Computed values

We ran AM05 on Pt7Ni (Fm-3m, cubic) (spin-polarized, FM) and found that its calculated band-gap energy is 0.0 eV. When In2Te3 (I41md, tetragonal) is calculated with DFT (PBEsol), the hole eff. mass (directional harmonic avg.) is 0.305 m0. In the lab, In2Te3 (α, F-43m) shows a hole mass of 1.23 m_e. When LuAg4 (I4/m) is calculated with HSE06 hybrid DFT, the elastic modulus C33 is 101.1 GPa, the elastic modulus C44 is 54.19 GPa, the Voigt-Reuss-Hill Poisson ratio ν_VRH is 0.335, the longitudinal sound speed in the polycrystalline material is 3.478 km s⁻¹, the transverse elastic wave velocity in the polycrystal is 1.732 km s⁻¹ and the Θ_D (elastic) is 216.3 K. When MoAs2 (C2/m, monoclinic) is calculated with AM05, the calculated band-gap energy is 0.0 eV. Experimentally, it has a band gap of 0 eV (a metal, no gap).